Calculated properties

1. GaAlSe3 (space group Cmc2_1, orthorhombic), biaxial ε∥ = +2.4%, (010) plane: rev-vdW-DF2 V/N 23.9 Å3/atom